r2SCAN predicts that Cu3In2 [#70] has a volumetric mass density of 8.470 g cm⁻³, a mean nearest-neighbor separation of 2.602 Å, a cell length a of 3.026 Å, a cell length b of 9.199 Å, a lattice parameter c of 23.68 Å and an average of the 8 shortest interatomic distances from the Cu site of 2.724 Å.
PBEsol predicts that AlN [#225] (-3% [110] uniaxial strain) has a directionally averaged hole effective mass (harmonic mean) of 0.585 m0, an energy relative to the unstrained structure of 14.15 meV per atom and a uniaxial stress (+ tensile, − compressive) of -18.68 GPa.
LDA predicts that NaCu3ZrSe2S2 [#35] has a volume of 20.3 Å³/atom.
HSE06+D3 gives CBrN [#160] a volumetric mass density of 2.452 g cm⁻³, a mean nearest-neighbor separation of 1.364 Å, a cell length a of 6.594 Å, a lattice parameter c of 5.714 Å and a Br-site bond distance averaged over the first neighbor shell of 1.779 Å. In the lab, CBrN (Pmmn) shows a density of 2.015 g/cm³ (293 K).
r²SCAN+D3(BJ)-ATM predicts that C4H6N4O3S2 [#2] (under 3 GPa pressure) (remark: doubtful) has a directionally averaged hole effective mass (harmonic mean) of 4.594 m0.
DD-r²SCANH predicts that YScO4 [#8] (-0.5% (001) biaxial strain) has a calculated electronic band gap of 6.23 eV.
r²SCAN+rVV10 predicts that CoPt7 [#225] has a ΔE_f of -0.08 eV atom⁻¹.
WC gives LaCdIn [#186] a calculated electronic band gap of 0.00 eV.
r2SCAN gives InAlP2 [P-4m2] an electron band mass of 0.35 m0.
EAM (force field) gives AuCu5 [P-62m] a single-crystal elastic constant C44 of 19.16 GPa, a Hill-averaged Poisson ratio of 0.396, a polycrystalline longitudinal elastic wave velocity v_l of 3.600 km/s, a polycrystalline transverse sound velocity of 1.492 km/s and a Debye temperature Θ_D from the average sound velocity of 215.0 K.
MS-PBEl predicts that CdSnZn2Te4 [C2/m] has a calculated electronic band gap of 0.00 eV.
rVV10 predicts that C4H20B4Cl2N2O6 [#2] (under 2 GPa pressure) has a calculated minimum direct band gap of 3.773 eV.
r2SCAN predicts that InGa6As3Sb4 [#160] has a cell length a of 4.244 Å, a lattice parameter c of 72.97 Å, a volumetric mass density of 5.448 g cm⁻³, a mean nearest-neighbor separation of 2.564 Å, a d_min(Ga–first shell) of 2.456 Å and a distance from Ga to its farthest first-shell neighbor of 2.663 Å.
r2SCAN predicts that Sn5S2Se2Te [#12] has a volumetric mass density of 5.703 g cm⁻³, a mean nearest-neighbor separation of 2.814 Å, a cell length a of 13.43 Å, a cell length b of 6.045 Å, a lattice parameter c of 9.474 Å and a ∠(a, c) of the conventional cell of 134.4 degrees.
PBEsol+DMFT gives MnPt2PdCo2 [#99] a max. long-lived d moment (PM state) of 3.397 Bohr magnetons and a maximum instantaneous local moment of a d shell of 3.595 Bohr magnetons.
r2SCAN gives La2AgAuGa4 [Amm2] a volume of 21.2 Å³/atom.